DFT results

## trigonal Cr2 O8 Pd1 Rb1 in P-3
DFT-r2SCAN results
n(O 2p) per atom summed over filled states: 4.7
centroid of the occupied O 2p PDOS (E_VBM = 0): -3.42 eV

## orthorhombic Ag3 Ba1 Mg2 in Cmcm
DFT-r2SCAN results
n(Ba 5p) per atom summed over filled states: 6.0
normalized first moment of the occupied Ba 5p projected density of states about EF: -14.27 eV
n(Ag 4d) per atom summed over filled states: 9.9
normalized first moment of the occupied Ag 4d projected density of states about EF: -5.07 eV

## monoclinic Ca6 N1 Pt2 in P21/c
DFT-r2SCAN results
n(Pt 5d) per atom summed over filled states: 9.6
normalized first moment of the occupied Pt 5d projected density of states about EF: -2.85 eV
n(N 2p) per atom summed over filled states: 4.9
normalized first moment of the occupied N 2p projected density of states about EF: -2.33 eV

## monoclinic H2 Li3 O9 P2 V1 in C2/m
r2SCAN+U results
n(O 2p) per atom summed over filled states: 5.1
centroid of the occupied O 2p PDOS (E_VBM = 0): -4.52 eV

## Ca2PtZn6 in P-3m1
DFT-r2SCAN results
n(Pt 5d) per atom summed over filled states: 9.4
normalized first moment of the occupied Pt 5d projected density of states about EF: -3.33 eV
n(Zn 3d) per atom summed over filled states: 10
normalized first moment of the occupied Zn 3d projected density of states about EF: -7.55 eV

## tetragonal Ca1 Mg14 O16 Zn1 in P4/mmm
DFT-r2SCAN results
n(Zn 3d) per atom summed over filled states: 9.9
centroid of the occupied Zn 3d PDOS (E_VBM = 0): -4.50 eV
n(O 2p) per atom summed over filled states: 5.5
centroid of the occupied O 2p PDOS (E_VBM = 0): -2.31 eV

## monoclinic Be1 Fe1 Ge2 O6 in C2/c
r2SCAN+U results
n(O 2p) per atom summed over filled states: 5.1
centroid of the occupied O 2p PDOS (E_VBM = 0): -4.27 eV

## hexagonal Ge6 V6 Zr1 in P6/mmm
DFT-r2SCAN results
n(Ge 4p) per atom summed over filled states: 2.9
normalized first moment of the occupied Ge 4p projected density of states about EF: -3.46 eV